η-AuSn4(010) surface (Ccce, No. 68), 5.9 Å film; DFT (PBEsol); surface energy γ: 0.42 J/m2
Rb2CrCl4 (I4/mmm), (100) surface, 9.9 Å film; MACE-MPA-0 (machine-learned potential); surface energy γ: 0.19 J/m2
cubic KBaSb(110) surface (F-43m, No. 216), 14.4 Å film; PET-MAD-S 1.6 (machine-learned potential); surface energy γ: 0.40 J/m2
rhombohedral Nb6Ru7(10-11) surface (R-3m, No. 166), 13.1 Å film; DFT-LDA (remark: doubtful: it includes the strain energy of another functional's geometry); surface energy γ: 2.95 J/m2
monoclinic CsZnAs(010) surface (C2/m, No. 12), 6.3 Å film; r²SCAN+SOC (remark: doubtful: it includes the strain energy of another functional's geometry); surface energy γ: 0.43 J/m2
RbKCl2 (Fm-3m), (110) surface, 8.1 Å film; r2SCAN meta-GGA; surface energy γ: 0.22 J/m2
orthorhombic HfPt3Pd4(010) surface (Immm, No. 71), 4.0 Å film; DFT (PBEsol); surface energy γ: 2.15 J/m2
orthorhombic LaRu2B2(010) surface (Fddd, No. 70), 6.8 Å film; DFT (PBEsol); surface energy γ: 2.18 J/m2
hexagonal Ti4AlSiC2(11-20) surface (P-6m2, No. 187), 7.6 Å film; N12 (remark: doubtful: it includes the strain energy of another functional's geometry); surface energy γ: 2.65 J/m2
trigonal Cs2NaFeH6(11-20) surface (P-3m1, No. 164), 6.2 Å film; PET-OMat-S (machine-learned potential); surface energy γ: 0.18 J/m2
tetragonal Co2ZnAl3(101) surface (P4/mmm, No. 123), 10.9 Å film; PET-OMat-S (machine-learned potential); surface energy γ: 1.74 J/m2
orthorhombic TaPt2Si3(110) surface (Pmc21, No. 26), 10.0 Å film; HSE06 hybrid DFT (remark: doubtful: it includes the strain energy of another functional's geometry); surface energy γ: 1.99 J/m2